Computed values

DFT-PBEsol run on Au1 Ir1 Rh1 Zn3 Zr3 (space group P3) finished: DOS within ~0.4 eV of E_F = 0.603 states/eV per atom
DFT-PBEsol run on Cr1 Ta4 (space group I4/m), (100) slab, t_film = 7.2 Å finished: work function Φ = 4.04 eV
DFT-PBEsol run on Ag2 Ge1 Pd1 Si2 Y3 (space group Amm2) finished: DOS within ~0.4 eV of E_F = 0.411 states/eV per atom, mixing energy relative to Y₃Ag₃Si₂Ge and Y₃Pd₃Si₂Ge in the P6̄2m structure = 3.374 meV/atom
HISS run on Ag1 F1 Sr1 Te1 (space group P4/nmm), (100) slab, t_film = 6.4 Å finished: calculated E_g (direct) = 1.368 eV